DFT results

r²SCAN predicts that K₄Na₂PAs (space group P6̄m2) has a calculated smallest direct gap of 0.704 eV. HSE06 predicts that Mg₄ZnO₅ (space group Immm) (at 6 GPa) has a calculated smallest direct gap of 5.753 eV. HSE06 predicts that ZnGa2SiAs4 (space group I-42m) (+1% biaxial strain in the (100) plane) has a calculated smallest direct gap of 1.512 eV, an energy relative to the unstrained cell of 1.721 meV/atom and a mean in-plane stress, positive in tension of 1.220 GPa. HSEsol+SOC predicts that Ga4P3As (space group R3m) has a calculated smallest direct gap of 1.953 eV. PBEsol+SOC predicts that Rb₂Ga₂SiGe (space group P6̄m2) (+2% biaxial strain in the (0001) plane) (remark: doubtful: the gap is so narrow that the bands may be crossed or inverted) has a calculated smallest direct gap of 0.065 eV. HSE06 predicts that KTlS₂ (space group P6̄m2) (on the lattice of RbTlS2) has a calculated smallest direct gap of 2.415 eV. sX-LDA predicts that CsAlS₂ (space group C2/c) (+0.8% uniaxial strain along [010]) has a calculated smallest direct gap of 3.834 eV. M05 predicts that CsTlO₂ (space group R3̄m) has a calculated smallest direct gap of 3.492 eV.